DFT results

Formula; Symmetry; System; Theory; Remark; Result
HfSi8TiZr2; Amm2, #38; -; PBEsol; -; density of states within about 0.4 eV of the Fermi energy 0.272 states/eV per atom
AsCu3S4; I-42m, #121; gold atom occupying an arsenic lattice site, substitution level 1/4; TM; -; density of states within about 0.4 eV of the Fermi energy 0.397 states/eV per atom
Ba2InPt4Sn; P-3m1, #164; neutral platinum vacancy defect (next to 3 In and 3 Pt), 32-atom simulation cell; HSE06; -; density of states within about 0.4 eV of the Fermi energy 0.375 states/eV per atom
YMn2Ga2C; P4/mmm; neutral C vacancy, 24-atom cell; PBEsol; -; "density of states within about 0.4 eV of the Fermi energy 0.614 states/eV per atom; spin polarisation of the electronic states near the Fermi level -28.88 %; total magnetization of the cell 9.902 μB; maximum spin magnetic moment on a single atom 1.302 μB"
GaIn4SeTe4; Imm2, #44; neutral indium antisite on the tellurium site (site 2 of 4), 30-atom simulation cell; r2SCAN; -; density of states within about 0.4 eV of the Fermi energy 0.347 states/eV per atom
rhombohedral Al8Mn5; -; zinc atom occupying a manganese lattice site (next to 6 Al and 6 Mn), substitution level 1/10; PBEsol; doubtful; "density of states within about 0.4 eV of the Fermi energy 0.597 states/eV per atom; spin polarisation of the electronic states near the Fermi level -15.48 %; total magnetization of the cell 5.309 μB; maximum spin magnetic moment on a single atom 1.452 μB"
AlAsGa3N3; Cm, #8; cadmium atom occupying an aluminum lattice site (site 1 of 2), substitution level 1/4; r2SCAN; -; density of states within about 0.4 eV of the Fermi energy 0.048 states/eV per atom
MnNi4Y; F-43m, #216; calcium atom occupying an yttrium lattice site, substitution level 1/4; SOGGA; -; "density of states within about 0.4 eV of the Fermi energy 0.850 states/eV per atom; spin polarisation of the electronic states near the Fermi level -33.75 %; total magnetization of the cell 22.27 μB; maximum spin magnetic moment on a single atom 3.813 μB"
Al3Ru2; I4/mmm, #139; niobium atom occupying a ruthenium lattice site, substitution level 1/10; rev-vdW-DF2; -; density of states within about 0.4 eV of the Fermi energy 0.312 states/eV per atom
C2HfSb2Sc3; P3m1, #156; lutetium atom occupying a scandium lattice site (site 2 of 3), substitution level 1/12; r2SCAN+SOC; -; density of states within about 0.4 eV of the Fermi energy 0.430 states/eV per atom
A15 Mo3Si; -; indium atom occupying a silicon lattice site, 12.5% In-doped; MS1; -; density of states within about 0.4 eV of the Fermi energy 0.476 states/eV per atom
NbSi7C8; P-4m2; In substituting for Si (site 3 of 3), 1 in 14; PBEsol; -; density of states within about 0.4 eV of the Fermi energy 0.199 states/eV per atom